Relaxed structures from a DFT study of the reaction SnH3* → SnH2* + H* (decomposition of an adsorbed fragment; the group's H moves to a surface Si atom that is three or more bonds from its site, and its Sn atom bonds to a surface Si atom that is two bonds from its site) at the two atoms of one dimer (Si-SnH3 and Si-H) on otherwise clean Si(001)-2×1

They can include metastable forms and reference structures, such as a clean host or a free molecule. Learned potentials proposed many of the starting structures, and made any amorphous part.

A slab (H36Si112Sn), relaxed in r2SCAN+rVV10 with the first 64 atoms held:
149
Lattice="15.3748 0 0 0 15.3748 0 0 0 25" pbc="T T F"
H 1.922 0.789 6
H 5.766 0.789 6
H 9.609 0.789 6
H 13.453 0.789 6
H 1.922 3.055 6
H 5.766 3.055 6
H 9.609 3.055 6
H 13.453 3.055 6
H 1.922 4.633 6
H 5.766 4.633 6
H 9.609 4.633 6
H 13.453 4.633 6
H 1.922 6.899 6
H 5.766 6.899 6
H 9.609 6.899 6
H 13.453 6.899 6
H 1.922 8.476 6
H 5.766 8.476 6
H 9.609 8.476 6
H 13.453 8.476 6
H 1.922 10.742 6
H 5.766 10.742 6
H 9.609 10.742 6
H 13.453 10.742 6
H 1.922 12.32 6
H 5.766 12.32 6
H 9.609 12.32 6
H 13.453 12.32 6
H 1.922 14.586 6
H 5.766 14.586 6
H 9.609 14.586 6
H 13.453 14.586 6
Si 1.922 1.922 6.968
Si 5.766 1.922 6.968
Si 9.609 1.922 6.968
Si 13.453 1.922 6.968
Si 1.922 5.766 6.968
Si 5.766 5.766 6.968
Si 9.609 5.766 6.968
Si 13.453 5.766 6.968
Si 1.922 9.609 6.968
Si 5.766 9.609 6.968
Si 9.609 9.609 6.968
Si 13.453 9.609 6.968
Si 1.922 13.453 6.968
Si 5.766 13.453 6.968
Si 9.609 13.453 6.968
Si 13.453 13.453 6.968
Si 0 1.922 8.327
Si 3.844 1.922 8.327
Si 7.687 1.922 8.327
Si 11.531 1.922 8.327
Si 0 5.766 8.327
Si 3.844 5.766 8.327
Si 7.687 5.766 8.327
Si 11.531 5.766 8.327
Si 0 9.609 8.327
Si 3.844 9.609 8.327
Si 7.687 9.609 8.327
Si 11.531 9.609 8.327
Si 0 13.453 8.327
Si 3.844 13.453 8.327
Si 7.687 13.453 8.327
Si 11.531 13.453 8.327
Si 3.861 0 9.688
Si 7.623 0 9.683
Si 11.546 0 9.685
Si 15.311 0 9.681
Si 3.904 3.842 9.68
Si 7.672 3.842 9.687
Si 11.591 3.844 9.686
Si 15.355 3.844 9.686
Si 3.858 7.687 9.685
Si 7.628 7.687 9.677
Si 11.559 7.687 9.678
Si 15.312 7.687 9.682
Si 3.904 11.533 9.68
Si 7.672 11.533 9.687
Si 11.591 11.531 9.686
Si 15.355 11.531 9.686
Si 1.89 0 10.942
Si 9.576 0 10.943
Si 1.951 3.844 10.94
Si 1.89 7.687 10.943
Si 9.589 7.687 10.923
Si 1.951 11.531 10.94
Si 9.637 3.844 10.951
Si 9.637 11.53 10.951
Si 5.739 0 11.148
Si 13.425 0 11.14
Si 5.791 3.834 11.135
Si 13.478 3.849 11.145
Si 5.74 7.687 11.133
Si 13.43 7.687 11.144
Si 5.79 11.54 11.135
Si 13.478 11.526 11.145
Si 1.922 1.923 12.268
Si 9.611 1.918 12.276
Si 1.921 5.764 12.27
Si 9.648 5.776 12.251
Si 1.921 9.611 12.27
Si 9.647 9.598 12.251
Si 1.922 13.452 12.269
Si 9.611 13.456 12.276
Si 13.456 1.922 12.547
Si 5.752 5.76 12.531
Si 5.751 9.614 12.532
Si 13.456 13.452 12.547
Si 5.769 1.92 12.561
Si 13.444 5.768 12.559
Si 13.444 9.606 12.559
Si 5.769 13.454 12.56
Si 7.801 5.804 13.737
Si 7.8 9.57 13.737
Si 0.106 1.816 13.803
Si 7.799 1.803 13.819
Si 3.735 2.029 13.807
Si 11.432 2.023 13.806
Si 3.737 5.656 13.804
Si 11.406 5.718 13.802
Si 0.104 5.873 13.804
Si 0.104 9.5 13.805
Si 3.736 9.72 13.804
Si 11.406 9.657 13.801
Si 3.736 13.347 13.808
Si 11.433 13.352 13.806
Si 0.106 13.557 13.803
Si 7.799 13.571 13.819
Si 2.843 0.001 14.538
Si 0.99 3.846 14.539
Si 8.724 3.814 14.537
Si 2.865 7.688 14.546
Si 0.99 11.527 14.54
Si 8.723 11.559 14.537
Si 10.551 0 14.55
Si 8.449 7.687 15.003
Si 10.858 7.687 14.991
Si 10.937 3.862 15.227
Si 10.936 11.512 15.226
Si 0.62 -0.001 15.262
Si 8.325 -0.001 15.282
Si 3.216 3.845 15.267
Si 0.637 7.686 15.262
Si 3.216 11.531 15.267
H 11.364 7.688 16.395
H 5.438 7.694 16.698
Sn 7.089 7.682 17.186
H 7.371 6.274 18.113
H 7.385 9.075 18.132

A slab (H36Si112Sn), relaxed in r2SCAN+rVV10 with the first 64 atoms held:
149
Lattice="15.3748 0 0 0 15.3748 0 0 0 25" pbc="T T F"
H 1.922 0.789 6
H 5.766 0.789 6
H 9.609 0.789 6
H 13.453 0.789 6
H 1.922 3.055 6
H 5.766 3.055 6
H 9.609 3.055 6
H 13.453 3.055 6
H 1.922 4.633 6
H 5.766 4.633 6
H 9.609 4.633 6
H 13.453 4.633 6
H 1.922 6.899 6
H 5.766 6.899 6
H 9.609 6.899 6
H 13.453 6.899 6
H 1.922 8.476 6
H 5.766 8.476 6
H 9.609 8.476 6
H 13.453 8.476 6
H 1.922 10.742 6
H 5.766 10.742 6
H 9.609 10.742 6
H 13.453 10.742 6
H 1.922 12.32 6
H 5.766 12.32 6
H 9.609 12.32 6
H 13.453 12.32 6
H 1.922 14.586 6
H 5.766 14.586 6
H 9.609 14.586 6
H 13.453 14.586 6
Si 1.922 1.922 6.968
Si 5.766 1.922 6.968
Si 9.609 1.922 6.968
Si 13.453 1.922 6.968
Si 1.922 5.766 6.968
Si 5.766 5.766 6.968
Si 9.609 5.766 6.968
Si 13.453 5.766 6.968
Si 1.922 9.609 6.968
Si 5.766 9.609 6.968
Si 9.609 9.609 6.968
Si 13.453 9.609 6.968
Si 1.922 13.453 6.968
Si 5.766 13.453 6.968
Si 9.609 13.453 6.968
Si 13.453 13.453 6.968
Si 0 1.922 8.327
Si 3.844 1.922 8.327
Si 7.687 1.922 8.327
Si 11.531 1.922 8.327
Si 0 5.766 8.327
Si 3.844 5.766 8.327
Si 7.687 5.766 8.327
Si 11.531 5.766 8.327
Si 0 9.609 8.327
Si 3.844 9.609 8.327
Si 7.687 9.609 8.327
Si 11.531 9.609 8.327
Si 0 13.453 8.327
Si 3.844 13.453 8.327
Si 7.687 13.453 8.327
Si 11.531 13.453 8.327
Si 3.908 0 9.681
Si 7.673 0 9.686
Si 11.596 0 9.682
Si 15.357 0 9.688
Si 3.864 3.843 9.686
Si 7.63 3.844 9.688
Si 11.546 3.842 9.685
Si 15.314 3.842 9.68
Si 3.906 7.687 9.681
Si 7.66 7.687 9.678
Si 11.59 7.687 9.678
Si 15.359 7.687 9.686
Si 3.864 11.531 9.686
Si 7.63 11.53 9.688
Si 11.546 11.533 9.685
Si 15.314 11.533 9.68
Si 1.954 0 10.94
Si 9.643 0 10.942
Si 1.892 3.844 10.939
Si 1.953 7.688 10.943
Si 9.63 7.687 10.925
Si 1.893 11.531 10.939
Si 9.585 3.845 10.956
Si 9.586 11.529 10.954
Si 5.793 0 11.14
Si 13.479 0 11.146
Si 5.74 3.847 11.145
Si 13.426 3.836 11.134
Si 5.787 7.687 11.143
Si 13.476 7.688 11.135
Si 5.74 11.528 11.145
Si 13.426 11.539 11.134
Si 1.921 1.922 12.267
Si 9.61 1.917 12.278
Si 1.921 5.764 12.269
Si 9.577 5.778 12.257
Si 1.921 9.611 12.27
Si 9.578 9.597 12.255
Si 1.921 13.452 12.267
Si 9.61 13.457 12.277
Si 5.761 1.92 12.549
Si 13.461 5.759 12.533
Si 13.461 9.616 12.533
Si 5.761 13.455 12.549
Si 13.448 1.922 12.557
Si 5.77 5.767 12.556
Si 5.77 9.608 12.554
Si 13.448 13.453 12.557
Si 3.735 1.816 13.805
Si 11.422 1.803 13.821
Si 0.105 2.029 13.803
Si 7.786 2.018 13.806
Si 0.103 5.65 13.8
Si 7.809 5.718 13.793
Si 11.419 5.802 13.756
Si 3.738 5.873 13.804
Si 3.739 9.504 13.804
Si 11.418 9.573 13.755
Si 0.103 9.723 13.801
Si 7.81 9.656 13.789
Si 0.106 13.344 13.804
Si 7.786 13.355 13.806
Si 3.734 13.562 13.804
Si 11.421 13.572 13.821
Si 0.991 0 14.537
Si 2.851 3.846 14.54
Si 10.493 3.81 14.539
Si 0.977 7.687 14.525
Si 2.851 11.532 14.539
Si 10.49 11.565 14.539
Si 8.679 -0.001 14.551
Si 8.338 7.689 14.989
Si 10.737 7.688 15.003
Si 8.28 3.862 15.219
Si 8.277 11.51 15.22
Si 3.214 0.001 15.264
Si 10.904 0 15.286
Si 0.625 3.841 15.266
Si 3.193 7.689 15.251
Si 0.626 11.532 15.266
H 11.315 7.689 16.378
H 5.708 7.874 17.295
Sn 7.412 7.72 17.391
H 7.797 6.271 18.213
H 8.05 9.039 18.272

A slab (H36Si112Sn), relaxed in r2SCAN+rVV10 with the first 64 atoms held:
149
Lattice="15.3748 0 0 0 15.3748 0 0 0 25" pbc="T T F"
H 1.922 0.789 6
H 5.766 0.789 6
H 9.609 0.789 6
H 13.453 0.789 6
H 1.922 3.055 6
H 5.766 3.055 6
H 9.609 3.055 6
H 13.453 3.055 6
H 1.922 4.633 6
H 5.766 4.633 6
H 9.609 4.633 6
H 13.453 4.633 6
H 1.922 6.899 6
H 5.766 6.899 6
H 9.609 6.899 6
H 13.453 6.899 6
H 1.922 8.476 6
H 5.766 8.476 6
H 9.609 8.476 6
H 13.453 8.476 6
H 1.922 10.742 6
H 5.766 10.742 6
H 9.609 10.742 6
H 13.453 10.742 6
H 1.922 12.32 6
H 5.766 12.32 6
H 9.609 12.32 6
H 13.453 12.32 6
H 1.922 14.586 6
H 5.766 14.586 6
H 9.609 14.586 6
H 13.453 14.586 6
Si 1.922 1.922 6.968
Si 5.766 1.922 6.968
Si 9.609 1.922 6.968
Si 13.453 1.922 6.968
Si 1.922 5.766 6.968
Si 5.766 5.766 6.968
Si 9.609 5.766 6.968
Si 13.453 5.766 6.968
Si 1.922 9.609 6.968
Si 5.766 9.609 6.968
Si 9.609 9.609 6.968
Si 13.453 9.609 6.968
Si 1.922 13.453 6.968
Si 5.766 13.453 6.968
Si 9.609 13.453 6.968
Si 13.453 13.453 6.968
Si 0 1.922 8.327
Si 3.844 1.922 8.327
Si 7.687 1.922 8.327
Si 11.531 1.922 8.327
Si 0 5.766 8.327
Si 3.844 5.766 8.327
Si 7.687 5.766 8.327
Si 11.531 5.766 8.327
Si 0 9.609 8.327
Si 3.844 9.609 8.327
Si 7.687 9.609 8.327
Si 11.531 9.609 8.327
Si 0 13.453 8.327
Si 3.844 13.453 8.327
Si 7.687 13.453 8.327
Si 11.531 13.453 8.327
Si 3.862 0 9.688
Si 7.623 0 9.683
Si 11.546 0 9.685
Si 15.311 0 9.681
Si 3.904 3.842 9.68
Si 7.672 3.842 9.687
Si 11.591 3.844 9.685
Si 15.355 3.844 9.686
Si 3.857 7.687 9.685
Si 7.628 7.687 9.677
Si 11.558 7.687 9.678
Si 15.311 7.687 9.682
Si 3.904 11.533 9.68
Si 7.672 11.533 9.687
Si 11.591 11.531 9.685
Si 15.355 11.531 9.686
Si 1.89 0 10.941
Si 9.577 0 10.943
Si 1.951 3.844 10.94
Si 1.889 7.687 10.944
Si 9.588 7.687 10.923
Si 1.951 11.531 10.94
Si 9.637 3.844 10.951
Si 9.637 11.53 10.951
Si 5.739 0 11.148
Si 13.425 0 11.14
Si 5.79 3.834 11.136
Si 13.478 3.849 11.145
Si 5.74 7.687 11.133
Si 13.43 7.687 11.144
Si 5.79 11.541 11.136
Si 13.478 11.526 11.145
Si 1.922 1.922 12.267
Si 9.612 1.918 12.276
Si 1.921 5.764 12.27
Si 9.647 5.776 12.251
Si 1.92 9.611 12.27
Si 9.647 9.599 12.251
Si 1.922 13.453 12.268
Si 9.612 13.456 12.276
Si 13.456 1.922 12.546
Si 5.752 5.759 12.532
Si 5.751 9.615 12.532
Si 13.456 13.452 12.546
Si 5.769 1.92 12.562
Si 13.444 5.768 12.557
Si 13.444 9.607 12.558
Si 5.769 13.454 12.561
Si 7.801 5.803 13.738
Si 7.8 9.57 13.737
Si 0.106 1.815 13.802
Si 7.801 1.802 13.819
Si 3.734 2.029 13.807
Si 11.434 2.024 13.805
Si 3.736 5.656 13.804
Si 11.407 5.717 13.801
Si 0.103 5.873 13.803
Si 0.103 9.501 13.804
Si 3.735 9.72 13.804
Si 11.406 9.657 13.8
Si 3.735 13.348 13.809
Si 11.434 13.351 13.805
Si 0.105 13.558 13.803
Si 7.8 13.571 13.82
Si 2.839 0.001 14.538
Si 10.555 0 14.55
Si 0.989 3.846 14.538
Si 8.726 3.814 14.537
Si 2.863 7.688 14.545
Si 0.989 11.528 14.539
Si 8.725 11.559 14.537
Si 8.45 7.687 15.003
Si 10.859 7.687 14.989
Si 10.939 3.863 15.229
Si 10.938 11.511 15.227
Si 0.615 0 15.266
Si 8.33 -0.001 15.281
Si 3.214 3.845 15.267
Si 0.636 7.686 15.261
Si 3.215 11.531 15.268
H 11.365 7.688 16.394
H 5.456 7.683 16.737
Sn 7.114 7.686 17.199
H 7.42 6.287 18.132
H 7.416 9.087 18.13

A slab (H36Si112Sn), relaxed in r2SCAN+rVV10 with the first 64 atoms held:
149
Lattice="15.3748 0 0 0 15.3748 0 0 0 25" pbc="T T F"
H 1.922 0.789 6
H 5.766 0.789 6
H 9.609 0.789 6
H 13.453 0.789 6
H 1.922 3.055 6
H 5.766 3.055 6
H 9.609 3.055 6
H 13.453 3.055 6
H 1.922 4.633 6
H 5.766 4.633 6
H 9.609 4.633 6
H 13.453 4.633 6
H 1.922 6.899 6
H 5.766 6.899 6
H 9.609 6.899 6
H 13.453 6.899 6
H 1.922 8.476 6
H 5.766 8.476 6
H 9.609 8.476 6
H 13.453 8.476 6
H 1.922 10.742 6
H 5.766 10.742 6
H 9.609 10.742 6
H 13.453 10.742 6
H 1.922 12.32 6
H 5.766 12.32 6
H 9.609 12.32 6
H 13.453 12.32 6
H 1.922 14.586 6
H 5.766 14.586 6
H 9.609 14.586 6
H 13.453 14.586 6
Si 1.922 1.922 6.968
Si 5.766 1.922 6.968
Si 9.609 1.922 6.968
Si 13.453 1.922 6.968
Si 1.922 5.766 6.968
Si 5.766 5.766 6.968
Si 9.609 5.766 6.968
Si 13.453 5.766 6.968
Si 1.922 9.609 6.968
Si 5.766 9.609 6.968
Si 9.609 9.609 6.968
Si 13.453 9.609 6.968
Si 1.922 13.453 6.968
Si 5.766 13.453 6.968
Si 9.609 13.453 6.968
Si 13.453 13.453 6.968
Si 0 1.922 8.327
Si 3.844 1.922 8.327
Si 7.687 1.922 8.327
Si 11.531 1.922 8.327
Si 0 5.766 8.327
Si 3.844 5.766 8.327
Si 7.687 5.766 8.327
Si 11.531 5.766 8.327
Si 0 9.609 8.327
Si 3.844 9.609 8.327
Si 7.687 9.609 8.327
Si 11.531 9.609 8.327
Si 0 13.453 8.327
Si 3.844 13.453 8.327
Si 7.687 13.453 8.327
Si 11.531 13.453 8.327
Si 3.869 0.001 9.683
Si 7.634 0.009 9.697
Si 11.544 0.007 9.699
Si 3.886 3.838 9.674
Si 7.648 3.84 9.674
Si 11.606 3.833 9.668
Si 15.373 3.841 9.681
Si 3.85 7.693 9.681
Si 7.624 7.687 9.679
Si 11.578 7.699 9.669
Si 15.332 7.691 9.675
Si 3.892 11.529 9.69
Si 7.661 11.53 9.699
Si 11.574 11.524 9.705
Si 15.353 11.531 9.694
Si 15.324 15.372 9.675
Si 9.636 3.825 10.892
Si 9.608 7.734 10.898
Si 1.902 15.37 10.934
Si 9.584 0.026 10.991
Si 1.948 3.855 10.962
Si 1.893 7.69 10.956
Si 1.94 11.519 10.961
Si 9.615 11.519 10.989
Si 5.763 3.832 11.124
Si 13.49 3.841 11.122
Si 5.729 7.701 11.125
Si 13.452 7.705 11.125
Si 13.438 15.356 11.131
Si 5.744 0 11.151
Si 5.781 11.521 11.154
Si 13.469 11.519 11.156
Si 9.663 5.772 12.123
Si 1.918 1.913 12.256
Si 9.531 1.988 12.33
Si 1.95 5.77 12.287
Si 1.925 9.606 12.29
Si 9.595 9.584 12.326
Si 1.916 13.457 12.264
Si 9.593 13.46 12.309
Si 13.514 1.911 12.516
Si 5.697 5.766 12.49
Si 13.539 5.769 12.501
Si 5.741 1.923 12.561
Si 5.712 9.598 12.573
Si 13.462 9.601 12.575
Si 5.743 13.45 12.554
Si 13.469 13.449 12.56
Si 7.821 5.766 13.506
Si 11.484 5.82 13.666
Si 0.134 1.807 13.813
Si 11.492 1.887 13.776
Si 3.717 2.022 13.802
Si 3.717 5.745 13.821
Si 0.14 5.902 13.824
Si 0.114 9.473 13.829
Si 3.687 9.635 13.823
Si 11.407 9.629 13.813
Si 3.722 13.341 13.81
Si 11.438 13.334 13.826
Si 7.763 13.549 13.824
Si 0.122 13.55 13.811
Si 7.737 1.886 13.882
Si 7.732 9.512 13.851
Si 0.997 3.861 14.52
Si 10.578 3.867 14.506
Si 0.997 11.505 14.528
Si 10.451 15.318 14.546
Si 2.841 15.368 14.545
Si 8.672 11.528 14.573
Si 8.263 3.961 14.967
Si 8.411 7.512 14.972
Si 3.085 7.687 15.017
Si 10.807 7.654 14.973
Si 3.218 3.865 15.205
Si 3.215 11.505 15.226
Si 10.892 11.491 15.208
Si 8.251 0.011 15.261
Si 0.65 7.687 15.314
Si 0.618 15.365 15.28
H 11.344 7.549 16.361
H 3.741 7.688 16.362
Sn 7.67 5.782 16.826
H 5.968 5.723 17.048
H 8.46 5.725 18.351

A slab (H38Si112Sn), relaxed in r2SCAN+rVV10 with the first 64 atoms held:
151
Lattice="15.3748 0 0 0 15.3748 0 0 0 25" pbc="T T F"
H 1.922 0.789 6
H 5.766 0.789 6
H 9.609 0.789 6
H 13.453 0.789 6
H 1.922 3.055 6
H 5.766 3.055 6
H 9.609 3.055 6
H 13.453 3.055 6
H 1.922 4.633 6
H 5.766 4.633 6
H 9.609 4.633 6
H 13.453 4.633 6
H 1.922 6.899 6
H 5.766 6.899 6
H 9.609 6.899 6
H 13.453 6.899 6
H 1.922 8.476 6
H 5.766 8.476 6
H 9.609 8.476 6
H 13.453 8.476 6
H 1.922 10.742 6
H 5.766 10.742 6
H 9.609 10.742 6
H 13.453 10.742 6
H 1.922 12.32 6
H 5.766 12.32 6
H 9.609 12.32 6
H 13.453 12.32 6
H 1.922 14.586 6
H 5.766 14.586 6
H 9.609 14.586 6
H 13.453 14.586 6
Si 1.922 1.922 6.968
Si 5.766 1.922 6.968
Si 9.609 1.922 6.968
Si 13.453 1.922 6.968
Si 1.922 5.766 6.968
Si 5.766 5.766 6.968
Si 9.609 5.766 6.968
Si 13.453 5.766 6.968
Si 1.922 9.609 6.968
Si 5.766 9.609 6.968
Si 9.609 9.609 6.968
Si 13.453 9.609 6.968
Si 1.922 13.453 6.968
Si 5.766 13.453 6.968
Si 9.609 13.453 6.968
Si 13.453 13.453 6.968
Si 0 1.922 8.327
Si 3.844 1.922 8.327
Si 7.687 1.922 8.327
Si 11.531 1.922 8.327
Si 0 5.766 8.327
Si 3.844 5.766 8.327
Si 7.687 5.766 8.327
Si 11.531 5.766 8.327
Si 0 9.609 8.327
Si 3.844 9.609 8.327
Si 7.687 9.609 8.327
Si 11.531 9.609 8.327
Si 0 13.453 8.327
Si 3.844 13.453 8.327
Si 7.687 13.453 8.327
Si 11.531 13.453 8.327
Si 3.865 0.002 9.695
Si 7.63 0.004 9.694
Si 11.532 0.005 9.701
Si 15.31 -0.001 9.682
Si 3.894 3.838 9.678
Si 7.662 3.84 9.676
Si 11.599 3.832 9.666
Si 15.364 3.841 9.685
Si 3.872 7.692 9.672
Si 7.637 7.689 9.676
Si 11.572 7.7 9.666
Si 15.327 7.69 9.675
Si 3.897 11.529 9.692
Si 7.665 11.53 9.693
Si 11.565 11.526 9.699
Si 15.346 11.532 9.692
Si 9.643 3.818 10.906
Si 1.909 7.687 10.926
Si 9.611 7.716 10.905
Si 1.887 15.373 10.944
Si 9.569 0.023 10.989
Si 1.949 3.847 10.956
Si 1.938 11.527 10.956
Si 9.612 11.513 10.988
Si 5.778 3.827 11.123
Si 13.48 3.835 11.125
Si 5.746 7.698 11.124
Si 13.446 7.698 11.125
Si 13.461 11.532 11.147
Si 13.423 15.37 11.143
Si 5.747 0.008 11.16
Si 5.789 11.53 11.151
Si 9.701 5.767 12.131
Si 1.916 1.918 12.277
Si 9.553 1.96 12.318
Si 1.977 5.779 12.26
Si 1.946 9.595 12.26
Si 9.6 9.576 12.318
Si 1.913 13.455 12.279
Si 9.596 13.456 12.295
Si 13.459 1.92 12.546
Si 5.752 5.76 12.486
Si 13.472 5.765 12.506
Si 5.776 1.931 12.58
Si 5.75 9.604 12.56
Si 13.42 9.608 12.554
Si 5.765 13.454 12.562
Si 13.444 13.453 12.564
Si 7.871 5.759 13.514
Si 0.126 5.804 13.745
Si 11.435 5.77 13.714
Si 0.104 1.802 13.822
Si 3.738 2.023 13.807
Si 11.42 1.976 13.786
Si 3.753 5.714 13.796
Si 0.101 9.566 13.757
Si 11.389 9.644 13.829
Si 3.715 9.663 13.795
Si 11.415 13.349 13.827
Si 3.735 13.355 13.809
Si 0.099 13.567 13.822
Si 7.784 13.556 13.831
Si 7.783 1.918 13.894
Si 7.756 9.511 13.86
Si 2.845 0.003 14.55
Si 1.042 3.81 14.533
Si 1.029 11.558 14.54
Si 8.691 11.533 14.578
Si 10.494 15.36 14.563
Si 10.765 3.902 14.979
Si 8.364 3.982 14.975
Si 8.419 7.512 14.99
Si 0.797 7.684 15.003
Si 3.2 7.686 14.976
Si 10.821 7.657 14.971
Si 3.255 3.865 15.227
Si 3.242 11.513 15.23
Si 10.908 11.507 15.236
Si 8.286 0.021 15.255
Si 0.62 15.372 15.284
H 11.329 3.923 16.361
H 11.355 7.589 16.365
H 0.225 7.673 16.379
H 3.7 7.694 16.383
Sn 7.588 5.752 16.796
H 5.87 5.775 16.897
H 8.239 5.758 18.389

A slab (H36Si112Sn), relaxed in r2SCAN+rVV10 with the first 64 atoms held:
149
Lattice="15.3748 0 0 0 15.3748 0 0 0 25" pbc="T T F"
H 1.922 0.789 6
H 5.766 0.789 6
H 9.609 0.789 6
H 13.453 0.789 6
H 1.922 3.055 6
H 5.766 3.055 6
H 9.609 3.055 6
H 13.453 3.055 6
H 1.922 4.633 6
H 5.766 4.633 6
H 9.609 4.633 6
H 13.453 4.633 6
H 1.922 6.899 6
H 5.766 6.899 6
H 9.609 6.899 6
H 13.453 6.899 6
H 1.922 8.476 6
H 5.766 8.476 6
H 9.609 8.476 6
H 13.453 8.476 6
H 1.922 10.742 6
H 5.766 10.742 6
H 9.609 10.742 6
H 13.453 10.742 6
H 1.922 12.32 6
H 5.766 12.32 6
H 9.609 12.32 6
H 13.453 12.32 6
H 1.922 14.586 6
H 5.766 14.586 6
H 9.609 14.586 6
H 13.453 14.586 6
Si 1.922 1.922 6.968
Si 5.766 1.922 6.968
Si 9.609 1.922 6.968
Si 13.453 1.922 6.968
Si 1.922 5.766 6.968
Si 5.766 5.766 6.968
Si 9.609 5.766 6.968
Si 13.453 5.766 6.968
Si 1.922 9.609 6.968
Si 5.766 9.609 6.968
Si 9.609 9.609 6.968
Si 13.453 9.609 6.968
Si 1.922 13.453 6.968
Si 5.766 13.453 6.968
Si 9.609 13.453 6.968
Si 13.453 13.453 6.968
Si 0 1.922 8.327
Si 3.844 1.922 8.327
Si 7.687 1.922 8.327
Si 11.531 1.922 8.327
Si 0 5.766 8.327
Si 3.844 5.766 8.327
Si 7.687 5.766 8.327
Si 11.531 5.766 8.327
Si 0 9.609 8.327
Si 3.844 9.609 8.327
Si 7.687 9.609 8.327
Si 11.531 9.609 8.327
Si 0 13.453 8.327
Si 3.844 13.453 8.327
Si 7.687 13.453 8.327
Si 11.531 13.453 8.327
Si 3.867 0.002 9.692
Si 7.63 0.004 9.692
Si 11.531 0.006 9.701
Si 15.311 -0.001 9.681
Si 3.897 3.838 9.677
Si 7.669 3.839 9.68
Si 11.599 3.831 9.668
Si 15.366 3.841 9.685
Si 3.865 7.693 9.675
Si 7.633 7.69 9.674
Si 11.569 7.7 9.666
Si 15.327 7.691 9.676
Si 3.897 11.529 9.691
Si 7.665 11.53 9.691
Si 11.564 11.526 9.699
Si 15.347 11.531 9.692
Si 1.891 -0.001 10.939
Si 9.649 3.814 10.919
Si 1.903 7.688 10.938
Si 9.606 7.716 10.903
Si 9.567 0.024 10.988
Si 1.952 3.848 10.956
Si 1.939 11.527 10.956
Si 9.609 11.512 10.987
Si 5.781 3.826 11.122
Si 13.481 3.834 11.124
Si 5.742 7.699 11.122
Si 13.444 7.7 11.123
Si 5.79 11.53 11.149
Si 13.46 11.534 11.146
Si 13.424 15.37 11.141
Si 5.747 0.008 11.158
Si 9.699 5.769 12.135
Si 1.923 1.916 12.272
Si 9.554 1.956 12.335
Si 1.98 5.777 12.271
Si 1.948 9.598 12.272
Si 9.595 9.575 12.316
Si 1.917 13.458 12.273
Si 9.591 13.455 12.289
Si 13.469 1.919 12.544
Si 5.752 5.761 12.482
Si 13.469 5.766 12.501
Si 5.778 1.93 12.579
Si 5.75 9.607 12.558
Si 13.411 9.61 12.551
Si 5.765 13.454 12.558
Si 13.445 13.455 12.563
Si 7.866 5.764 13.514
Si 11.441 5.779 13.713
Si 0.113 1.801 13.816
Si 3.74 2.024 13.805
Si 11.441 1.969 13.797
Si 3.761 5.711 13.8
Si 0.111 5.8 13.752
Si 0.083 9.573 13.764
Si 11.384 9.647 13.826
Si 3.722 9.669 13.8
Si 3.735 13.355 13.806
Si 11.411 13.352 13.817
Si 0.103 13.569 13.814
Si 7.783 13.559 13.83
Si 7.779 1.913 13.902
Si 7.754 9.512 13.859
Si 1.041 3.812 14.534
Si 1.027 11.558 14.538
Si 2.852 0.003 14.551
Si 8.687 11.537 14.575
Si 10.494 15.363 14.566
Si 10.742 3.9 14.918
Si 0.82 7.686 14.944
Si 8.352 3.981 14.974
Si 8.418 7.514 14.992
Si 3.218 7.687 14.975
Si 10.821 7.662 14.976
Si 3.256 3.863 15.228
Si 3.241 11.518 15.233
Si 10.905 11.513 15.229
Si 8.281 0.018 15.266
Si 0.625 15.371 15.28
H 11.354 7.598 16.369
H 3.702 7.693 16.387
Sn 7.594 5.753 16.8
H 5.877 5.78 16.905
H 8.252 5.763 18.39
